We ran HSE06-D3//r2SCAN+rVV10 on Si₂H₆/a-SiO₂ (dried surface, strained exposed Si, 1.4 free OH nm⁻²) (molecular adsorption, coverage 0.69 nm⁻²) (remark: the same calculation in r2SCAN+rVV10 missed its lab check; one small patch, and a learned potential made the glass; the surface is metastable, as it has a lower form; at best metastable, as a reacted form is lower in r2SCAN+rVV10) and found that its binding energy to the surface (negative if bound) is -0.66 eV.

When MgO:Be (rock salt, 1 Be_Mg in 16 f.u.) ((001) film clamped to the lattice of VN, space group Cm, pseudocubic axes a ≤ b) is calculated with PBEsol on r2SCAN+rVV10 geometries (remark: not checked against measurements), the mean O Born charge Z* parallel to a is -1.95 e, the average Born dynamical charge of O along b is -1.95 e and the Born effective charge along c averaged over all O ions is -1.97 e.